Formula  Case  Theory  Remark  Result
F on O's site in amorphous InGaZnO4 of low density (4.75 g/cm³)  at an O site originally bonded to Zn at 1.95 Å, Zn at 2.00 Å, Zn at 2.05 Å, In at 2.06 Å  DD-PBE0  a learned potential made the glass; not checked against measurements; one site in one model  reaction energy of filling the O vacancy (negative if favourable) (from ½F2, charge 0 when empty and +1 when filled, Fermi level at the conduction band minimum) -3.92 eV; reaction energy of filling the O vacancy (negative if favourable) (from ½F2, charge +2 when empty and +1 when filled, Fermi level at the conduction band minimum) -5.50 eV
gas-phase dissociation MoCpH(CO)3 → MoH(CO)3 + Cp  -  r2SCAN-D4//ωB97X-D3(BJ)  not checked against measurements  bond dissociation energy at 0 K 4.76 eV
Ge dangling bond (backed by three Si) with added H near the interface of SiO2 on relaxed Si0.75Ge0.25(001)  0.6 Å into the Si0.75Ge0.25 from interface 2  HISS  one site in one model; a lower structure may be missing; the same calculation in HSE06 missed its lab check  binding energy (positive if bound) relative to a free H atom (charge 0 before and after) 3.36 eV; binding energy (positive if bound) relative to a free H atom (Fermi level at the VBM of Si0.75Ge0.25) 3.36 eV; binding energy (positive if bound) relative to a free H atom (Fermi level at mid-gap of Si0.75Ge0.25) 3.36 eV; binding energy (positive if bound) relative to a free H atom (Fermi level at the CBM of Si0.75Ge0.25) 2.73 eV
a-HfO2 (6.7 OH/nm²)  reaction SiH4 → SiH3* + H*, 1.19 nm² cell  HSE06-D3(BJ)//r2SCAN+rVV10  not checked against measurements; one patch of a glass that a learned potential made; other bonds change too  reaction energy (from the separated reactants to the adsorbed products) 0.25 eV
RuO4 adsorbed on fluorinated α-Al2O3(0001), with 15.3 bridging F per nm²  coverage 0.73 per nm², intact  HSE06-D3//r2SCAN+rVV10  not checked against measurements  adsorption energy (negative if bound) -0.39 eV
single-atom Rh on a suspended graphene monolayer with a 21.8° misorientation tilt grain boundary built from pentagons and heptagons  where it lands, in a periodic sheet of 96 atoms  r2SCAN+rVV10  -  work function (on the atom's side) 4.18 eV
Ge(OH)3-OGe(OH)3 + 2 HF reaction (aqueous, Ge-O cleavage, GeO2 cluster model)  3 further explicit waters, etchant at 1 mol/L, its parts already together, associative path  ωB97M-V/C-PCM//B3LYP-D4  this method missed its lab check  Gibbs energy of the reactant complex relative to the separated reactants (25 °C) 34.0 kJ/mol; Gibbs energy of the first transition state relative to the separated reactants (Ge-F forms and 2 H transfers, 25 °C) 49.8 kJ/mol; Gibbs energy of the first intermediate relative to the separated reactants (adduct, 25 °C) 17.5 kJ/mol; Gibbs energy of the second intermediate relative to the separated reactants (adduct, 25 °C) 17.7 kJ/mol; Gibbs energy of the third transition state relative to the separated reactants (Ge-O breaks, 25 °C) 29.9 kJ/mol; Gibbs energy of the product complex relative to the separated reactants (25 °C) 8.2 kJ/mol
cubic aluminum antimonide  point defect Si_Al  r2SCAN+rVV10  -  unpaired electrons (charge +1) 0.0; unpaired electrons (charge 0) 1; unpaired electrons (charge -1) 0.0